Al/Co-terminated CoAl(110) with one Co atom 2.1 Å below the surface replaced by B, boron relaxes away from the ideal site by rev-vdW-DF2 -> height of B above the clean surface's top atoms -1.11 Å, displacement of B from the lattice site 1.34 Å, distance from B to the nearest Co 2.06 Å, distance from B to the nearest Al 2.18 Å, Bader charge of B -0.81 e, largest displacement of a host atom 0.94 Å
anatase TiO2 with 2 Sc for Ti and 1 Mo for Ti in 8 formula units, lowest arrangement found, stress-free, space group Cm, the ideal anatase cell's axes a ≤ b by PBEsol on r2SCAN+rVV10 geometries (remark: not checked against measurements) -> mean Born effective charge of Mo along a 6.95 e, mean Born effective charge of Mo along b 7.26 e, mean Born effective charge of Mo along c 7.14 e, mean Born effective charge of O along a -3.06 e, mean Born effective charge of O along b -2.99 e, mean Born effective charge of O along c -2.67 e
AlN [P6$_3$mc], As solute atom at an N lattice site near the I1 SF on (0001), in the q = 0 charge state by r²SCAN -> Bader charge of As (on the site nearest the fault plane) -2.30 e, distance from As to its nearest atom (on the site nearest the fault plane) 2.232 Å, Bader charge of As (far from the fault) -2.31 e, distance from As to its nearest atom (far from the fault) 2.228 Å, relaxation volume (far from the fault) 17.8 Å³
dissociative electron capture by gaseous CFClI$_2$ to give CClI$_2$ + F⁻ by r2SCAN-D4//ωB97X-D3(BJ) (remark: not checked against measurements) -> thermochemical threshold energy at 0 K 0.91 eV
wurtzite Al0.67Sc0.33N with B on 16.7% of the cation sites, (0001) film at +2% biaxial strain, one quasi-random Al24Sc16B8N48 cell, uniform polarization reversal through the layered hexagonal structure by r²SCAN (remark: not checked against measurements) -> switching barrier 215.7 meV per formula unit, energy of the reversed state relative to the start, with the dopants left in place 54.6 meV per formula unit
ZnInGaO$_4$ [R3m], antimony substituting for zinc ($\mathrm{Sb_{Zn}}$), modeled as ordered, q = +3 defects at 1E20/cm³, no phonon scattering by electrons or holes by PBEsol (partly with r2SCAN force constants) + T-matrix and Boltzmann transport (remark: the same calculation in r2SCAN missed its lab check on dopants that give free carriers; the defect's scattering is probably a little low; the real, disordered material conducts heat much less well) -> mean phonon-defect scattering rate (0.5 THz) 0.077 ns⁻¹, mean phonon-defect scattering rate (1 THz) 1.3 ns⁻¹, mean phonon-defect scattering rate (1.5 THz) 8.7 ns⁻¹, mean phonon-defect scattering rate (2 THz) 70 ns⁻¹, mean phonon-defect scattering rate (3 THz) 84 ns⁻¹, mean phonon-defect scattering rate (4 THz) 100 ns⁻¹
a-Si$_3$N$_4$ with an areal density of 4.3 per nm² for NH$_2$ and 4.3 per nm² for NH, reaction Ru(chd)(CO)3 → RuC9H8O3(NH2)* (in which the surface's Si-N bond parts, with what it took from the surface in brackets; Ru(chd)(CO)3 = tricarbonyl(1,3-cyclohexadiene)ruthenium), 1.16 nm² supercell by r2SCAN+rVV10 (remark: this method missed its lab check on barriers; its edge-sharing tetrahedra may be unusually reactive; one patch of a glass that a learned potential made; the slab has a lower form) -> activation barrier (from the adsorbed state) 1.73 eV, transition-state energy (relative to the separated reactants) 0.93 eV
Ti-alloyed polar Pca2₁ Hf$_{0.5}$Zr$_{0.5}$O$_2$ with Ti on 18.8% of cation sites, zero stress, one Hf$_{13}$Zr$_{13}$Ti$_6$O$_{64}$ SQS supercell, coherent switching path through the t-phase by HSE06 on r2SCAN+rVV10 geometries (remark: not checked against measurements; the tetragonal structure is distorted) -> switching barrier 40.0 meV per formula unit